First-principles data

crystal, symmetry, case, method, remark, ²⁷Al Fermi contact coupling A_iso [MHz], ²⁷Al anisotropic hyperfine constant b (A∥ = a + 2b) [MHz]
alpha-aluminum(III) oxide, R-3c, "vanadium at the aluminum position, charge -1, spin 3/2, about C3 symmetry, nucleus: Al with 6 O at 1.80 to 2.00 Å, 3.23 Å from the atom with the most spin, mean of 3 alike", PBEsol on HSE06 geometries, the isotropic part lacks core polarization, 4.97, 0.59